harmonic phonons in HSE06 (as a correction to r2SCAN's) predicts that Cu₃Mg₂SbO₆ (space group R3̄c, #167) has a one-dimensional root-mean-square displacement of oxygen at 298 K (HSE06) of 0.074 angstrom and an average O phonon frequency (HSE06) of 488 cm^-1.
harmonic phonons in HSE06 (as a correction to r2SCAN's, with PBEsol's Born charges) gives Gd₂MgPtO₆ (space group P2₁/c, #14) a one-dimensional root-mean-square displacement of oxygen at 298 K (HSE06) of 0.077 angstrom and an average O phonon frequency (HSE06) of 442 cm^-1.
harmonic phonons in HSE06 (as a correction to r2SCAN's, with PBEsol+U's Born charges) gives Mn3WO6 (space group R-3) a one-dimensional root-mean-square displacement of oxygen at 298 K (HSE06) of 0.094 angstrom and an average O phonon frequency (HSE06) of 415 cm^-1.